Calculated properties

Task: estimate the PBE0-D3(BJ)//ωB97X-D3(BJ) result for the gas-phase electron-impact dissociative ionization Ga(O2CH)2 + e⁻ → O2CH⁺ (rearranged) + Ga(O2CH) + 2e⁻ (remark: not checked against measurements).
Answer: thermodynamic energy threshold E_thr at 0 K 9.92 eV

Q: What does B2GP-PLYP-D3(BJ)//ωB97X-D3(BJ) give for the gas-phase dissociative electron attachment e⁻ + YCl2(NHMe) → YCl2 + NHMe⁻ (remark: not checked against measurements)?
A: The thermodynamic energy threshold E_thr at 0 K is 3.61 eV.

Task: estimate the r2SCAN-D4//ωB97X-D3(BJ) result for the gas-phase dissociative ionization e⁻ + AlMe(NHtBu) → AlMe + NHtBu⁺ (rearranged) + 2 e⁻ (remark: not checked against measurements).
Answer: thermodynamic energy threshold E_thr at 0 K 7.89 eV

Task: estimate the B2GP-PLYP-D3(BJ)//ωB97X-D3(BJ) result for the gas-phase dissociative electron attachment e⁻ + SiF2(NEtMe) → SiF2⁻ + NEtMe (remark: not checked against measurements).
Answer: thermodynamic energy threshold E_thr at 0 K 1.81 eV

Q: What does ωB97M-V//ωB97X-D3(BJ) give for the gas-phase dissociative electron attachment e⁻ + GeMe3(tBu) → GeMe3⁻ + tBu (remark: not checked against measurements)?
A: The thermodynamic energy threshold E_thr at 0 K is 1.86 eV.

Q: What does ωB97M-V//ωB97X-D3(BJ) give for the gas-phase ion-pair formation e⁻ + RhCp(CO)(NCMe) → Rh(CO)(NCMe)⁺ + Cp⁻ + e⁻ (NCMe: acetonitrile) (remark: not checked against measurements; a ground state's spin is unsure)?
A: The thermodynamic energy threshold E_thr at 0 K is 7.65 eV.

Q: What does B2GP-PLYP-D3(BJ)//ωB97X-D3(BJ) give for the gas-phase dissociative ionization e⁻ + RhCp(CO)(NCMe) → RhCp(NCMe)⁺ + CO + 2 e⁻ (NCMe: acetonitrile) (remark: not checked against measurements)?
A: The thermodynamic energy threshold E_thr at 0 K is 8.04 eV.

Q: What does ωB97M-V//ωB97X-D3(BJ) give for the gas-phase dissociative electron attachment e⁻ + AlMeBr → AlMe + Br⁻ (remark: not checked against measurements)?
A: The thermodynamic energy threshold E_thr at 0 K is -0.48 eV.

Task: estimate the PBE0-D3(BJ)//ωB97X-D3(BJ) result for the gas-phase dissociative electron attachment e⁻ + SiMe2Br → SiMe2⁻ + Br (remark: not checked against measurements).
Answer: thermodynamic energy threshold E_thr at 0 K 2.76 eV

Task: estimate the CCSD(T)//ωB97X-D3(BJ) result for the reaction PbF2(g) + e⁻ → PbF⁺(g) + F(g) + 2e⁻ (remark: not checked against measurements).
Answer: thermodynamic energy threshold E_thr at 0 K 11.97 eV

Q: What does ωB97M-V//ωB97X-D3(BJ) give for the gas-phase DEA pathway of Y(SH)2 with Y(SH)⁻ as the ionic fragment and SH as the neutral fragment (remark: not checked against measurements)?
A: The thermodynamic energy threshold E_thr at 0 K is 3.04 eV.

Q: What does B2GP-PLYP-D3(BJ)//ωB97X-D3(BJ) give for the gas-phase dissociative ionization e⁻ + IrCp(N2) → IrCp⁺ + N2 + 2 e⁻ (remark: not checked against measurements)?
A: The thermodynamic energy threshold E_thr at 0 K is 7.99 eV.

Task: estimate the ωB97M-V//ωB97X-D3(BJ) result for the gas-phase ion-pair formation e⁻ + GeH2(py) → GeH2⁻ + pyridine⁺ + e⁻ (py: pyridine) (remark: not checked against measurements).
Answer: thermodynamic energy threshold E_thr at 0 K 9.13 eV

Q: What does ωB97M-V//ωB97X-D3(BJ) give for the electron-attachment-induced fragmentation of vapor-phase CoBr(CO)3 into Co(CO)3⁻ and neutral Br (remark: not checked against measurements; far from the other functionals; the double hybrid and the other functionals disagree; a ground state's spin is unsure)?
A: The thermodynamic energy threshold E_thr at 0 K is 1.77 eV.

Task: estimate the r2SCAN-D4//ωB97X-D3(BJ) result for electron-impact ion-pair formation from gas-phase GeH2(PH3) producing GeH2⁻ and PH3⁺ (remark: not checked against measurements).
Answer: thermodynamic energy threshold E_thr at 0 K 9.41 eV

Task: estimate the ωB97M-V//ωB97X-D3(BJ) result for the gas-phase dissociative ionization e⁻ + GeCl2(NHMe2) → GeCl(NHMe2)⁺ + Cl + 2 e⁻ (remark: not checked against measurements).
Answer: thermodynamic energy threshold E_thr at 0 K 10.21 eV